Computed values

* trigonal Ga2NiSe4 in P-3m1, (0001) facet, top layer Se, then Ga: r²SCAN+rVV10 surface formation energy 0.13 J m-2
* monoclinic TaHf5C6 in C2/m: r²SCAN formation energy from the elements -1.05 eV atom⁻¹
* monoclinic RhNiAg2F8 in P2/m: r²SCAN formation energy from the elements -1.69 eV atom⁻¹
* wurtzite BP in P63mc, Si(B): HSE (+1/0) CTL above the VBM 1.65 eV, (+1/0) CTL below the CBM 0.06 eV
* β-Si3N4, nearest-neighbor Hf(Si)–C(Si) pair: HSE E_bind (positive if bound) for (C(Si)–Hf(Si))[+1] from C(Si)[+1] + Hf(Si)[0] 1.05 eV, E_bind (positive if bound) for (C(Si)–Hf(Si))[0] from C(Si)[0] + Hf(Si)[0] 0.78 eV, E_bind (positive if bound) for (C(Si)–Hf(Si))[-1] from C(Si)[-1] + Hf(Si)[0] 1.59 eV, E_bind (positive if bound) for (C(Si)–Hf(Si))[-2] from C(Si)[-2] + Hf(Si)[0] 1.88 eV, E_bind (positive if bound) for (C(Si)–Hf(Si))[-3] from C(Si)[-2] + Hf(Si)[-1] 1.93 eV
* triclinic LiNaB2N2H10 in P-1, P(N), site 2i at 0.11 0.76 0.14: r²SCAN with HSE06 band edges (+2/0) CTL above the VBM 1.55 eV, (+2/0) CTL below the CBM 4.01 eV
* tetragonal Ga2CuZr in P4/mmm, (111) facet, top layer Ga2CuZr, then Ga2CuZr: r²SCAN direction-averaged surface stress (tensile positive) 1.1 N/m
* tetragonal Hf3Ba4S10 in I4/mmm, (001) facet, top layer S, then Ba: r²SCAN+rVV10 perpendicular relaxation of the outermost sulfur atoms away from the slab's central plane 0.01 Å
* monoclinic ordered Ga0.125Al0.875N in Cm, H(i): HSE (+1/-1) CTL above the VBM 3.07 eV, (+1/-1) CTL below the CBM 2.16 eV
* tetragonal SnCd2GeAs4 in I-4, (101) facet, top layer a half layer of Cd, then As: r²SCAN+rVV10 mean surface excess energy per unit area 0.82 J m-2, mean surface stress (fxx + fyy)/2 (tension positive) 0.6 N/m
* monoclinic CuAgGeSe3 in Cc, V(Se), site 4a at 0.4 0.25 0.1, in the growth that favours it most: r²SCAN with HSE06 band edges (remark: further charges may be stable) defect formation energy at the valence band maximum (q = 0) 0.90 eV
* Cu2ZnSn0.125Ge0.875S4 in Pmn21, random alloy: r²SCAN formation energy from the elements -0.56 eV atom⁻¹
* rhombohedral Mn4ZnO8 in R-3m: r²SCAN volume per atom 11.1 Å³ per atom
* tetragonal TaYSr2O6 in I4/m, (110) facet, top layer O, then 2 Sr, from the bulk band edges: r²SCAN electron affinity (EA) 0.37 eV
* Na2PdO2 in Immm, N on O's site: r²SCAN with HSE06 band edges zero-phonon transition energy for hole capture by the q = -1 defect 2.08 eV, lattice reorganization energy λ (h⁺ capture, initial q = -1) 0.38 eV, mean phonon energy of the q → q + 1 hole-capture transition with q = -1 56 meV, HR factor S, lower limit (h⁺ capture, charge state -1) 6.7, classical activation barrier to radiationless hole capture at a centre of charge -1 1.91 eV, peak emission energy Eem for hole capture at charge -1 (if radiative) 1.70 eV
* hexagonal Nb2Sr4O9 in P63/m, (0001) facet, top layer a half layer of Sr, then 3 O, from the bulk band edges: HSE ionisation energy 4.62 eV
* TlDySe2 in R-3m, interstitial Dy: r²SCAN+rVV10 with HSE06 band edges zero-phonon energy for electron capture at a centre of charge +2 1.17 eV, Franck-Condon shift dFC for capture of an electron by a center of charge +2 0.40 eV, average phonon energy for electron capture in charge state +2 8 meV, lower bound to the Huang-Rhys S factor for electron capture at a centre in charge state +2 52.2, classical barrier for nonradiative electron capture in the +2 charge state 0.37 eV, luminescence peak if a centre of charge +2 captures an electron radiatively 0.77 eV
* tetragonal In2BiS4 in P4/nnc, (110) facet, top layer a half layer of Bi, then S: r²SCAN+rVV10 occupied surface-state energy relative to the VBM 0.14 eV, energy of the lowest unoccupied surface state below the CBM 0.31 eV, direction-averaged surface stress (tensile positive) 0.1 N/m
* orthorhombic Al5As3S3 in Pmm2, O(As), site 1c at 0.5 0 0.26: HSE (remark: further charges may be stable) (+1/-1) CTL above the VBM 1.42 eV, (+1/-1) CTL below the CBM 0.89 eV
* aragonite-type SrCO3, H(i): HSE (+1/-1) CTL above the VBM 3.65 eV, (+1/-1) CTL below the CBM 2.79 eV
* tetragonal In2GeS in I-42d, Ge_In + In_Ge antisite pair, charge: 0: r²SCAN+rVV10 ΔE for site exchange of a nearby atom pair 1.57 eV
* β-FeSi2, C(Si), site 16g at 0.13 0.04 0.73: r²SCAN with HSE06 band edges unpaired-electron count n_unp at a net charge of +1 1, unpaired-electron count n_unp at a net charge of 0 0.00, unpaired-electron count n_unp at a net charge of -1 1
* cubic Ag8Ca19N7 in Fm-3m: r²SCAN calculated energy band gap 0.00 eV
* orthorhombic BaRbPS4 in Pnma, (100) facet, top layer RbS2, then Ba: r²SCAN+rVV10 perpendicular relaxation of the outermost rubidium atoms away from the slab's central plane -0.29 Å, perpendicular relaxation of the outermost sulfur atoms away from the slab's central plane 0.02 Å
* BaCaZnP2 in Cmc21, C on P's site, site 4a at 0 0.16 0.55: HSE (0/-1) CTL above the VBM 0.50 eV, (0/-1) CTL below the CBM 0.70 eV
* ErOs2 in P63/mmc, (0001) surface, ending in half a plane of Os over Er: r²SCAN workfunction 2.77 eV
* orthorhombic K2InCl5·H2O in Pnma, (210) facet, top layer H, then KClO, from the bulk band edges: HSE ionisation energy 7.63 eV
* monoclinic Ca3Si8P14 in P21/c, (110) facet, top layer P (out of CaP), then Ca (out of CaP), P, Si, P, P (out of CaP) and Si and, on the other side, top layer Ca (out of CaP), then P, P (out of CaP), Ca, Ca (out of CaP) and P: r²SCAN mean surface excess energy per unit area 0.84 J m-2, mean surface stress (fxx + fyy)/2 (tension positive) 0.7 N/m
* tetragonal Pd2TbSi2 in I4/mmm, (101) facet, top layer a half layer of Tb, then Pd: r²SCAN perpendicular relaxation of the outermost terbium atoms away from the slab's central plane -0.35 Å
* tetragonal InAg8 in I4/mmm, (100) facet, top layer 3 Ag, then 3 Ag: r²SCAN workfunction 4.14 eV
* A15 AuZr3 in Pm-3n, (100) facet, top layer Zr, then Zr2Au and, on the other side, top layer Zr2Au, then Zr: r²SCAN mean surface excess energy per unit area 1.87 J m-2, mean surface stress (fxx + fyy)/2 (tension positive) 1.9 N/m
* orthorhombic CaB4O7 in Pmn21, (100) facet, top layer a half layer of CaO, then B: r²SCAN energy of the lowest unoccupied surface state below the CBM 2.29 eV, direction-averaged surface stress (tensile positive) -1.5 N/m